Calculated properties

Fe2CoPd5 [P4/mmm], -0.75% biaxial strain in the (100) plane by WC -> net magnetic moment 1.21 μB/atom
NbCrN2 [P3m1], on the lattice of NbVN2 by GGA-PBEsol -> net magnetic moment 0.31 μB/atom
Mn2Fe3Pd7 [Fmmm] by GGA-PBEsol (remark: not the ground state) -> net magnetic moment 1.57 μB/atom
Ba5V4AgO15 [R-3m] by PBE+U -> net magnetic moment 0.04 μB/atom